DFT results

Crystal; Symmetry; Case; Theory; Remark; 300 K lattice thermal conductivity at a defect density of 1E17 cm-3 [W m⁻¹ K⁻¹]; Lattice component of the thermal conductivity at 300 K with 1 × 10¹⁸ defects per cm³ [W m⁻¹ K⁻¹]; κph (T = 300 K, n_def = 1 × 10¹⁹ cm⁻³) [W m⁻¹ K⁻¹]; κ_latt(300 K) at a defect concentration of 1×10²⁰ cm⁻³ [W m⁻¹ K⁻¹]
4H-carborundum; P6₃mc; Pt_C center, 4H stacking, uncharged defect on the k site of the C sublattice, mean over directions; r²SCAN + T-matrix and Boltzmann transport; this method missed its lab check; 423; 390; 280; 113